First-principles data

Q: What does r²SCAN give for the (1 1 0) tetragonal Ta4Rh surface (space group #87) (15.1 Å slab)?
A: The D(E) averaged from about 0.2 eV below to about 0.2 eV above E_F is 0.966 states/eV per atom.

Q: What does WC give for the (100) surface of VMoTaO6 (space group P-421m) (9.5 Å film)?
A: The D(E) averaged from about 0.2 eV below to about 0.2 eV above E_F is 0.383 states/eV per atom.

Q: What does HSE give for the (100) surface of BaMg2AuAg (space group I4mm) (4.5 Å film) (remark: doubtful)?
A: The D(E) averaged from about 0.2 eV below to about 0.2 eV above E_F is 0.427 states/eV per atom.

Q: What does r2SCAN+D3(BJ) give for the (10-10) hexagonal ScNb2B6 surface (space group #191) (9.3 Å slab)?
A: The D(E) averaged from about 0.2 eV below to about 0.2 eV above E_F is 0.306 states/eV per atom.

Q: What does r²SCAN give for the (1 1 0) monoclinic Y3Zn2Si4 surface (space group #12) (11.3 Å slab)?
A: The D(E) averaged from about 0.2 eV below to about 0.2 eV above E_F is 0.394 states/eV per atom.

Task: estimate the rMS-RPBEl result for tetragonal Fe3Co2Pd (space group #123).
Answer: D(E) averaged from about 0.2 eV below to about 0.2 eV above E_F 0.569 states/eV per atom, spin polarisation of the electronic states near the Fermi level -53.77 % and maximum local spin moment 3.064 Bohr magnetons

Task: estimate the r²SCAN result for the (11-20) surface of BaLaAu4 (space group P6/mmm) (9.5 Å film).
Answer: D(E) averaged from about 0.2 eV below to about 0.2 eV above E_F 0.512 states/eV per atom

Task: estimate the vdW-DF-cx result for a (010)-oriented film of Hf3Pd2NiGaAl2 (thickness ≈ 12 Å, indexed as {10-10} in the underlying hexagonal cell).
Answer: D(E) averaged from about 0.2 eV below to about 0.2 eV above E_F 0.628 states/eV per atom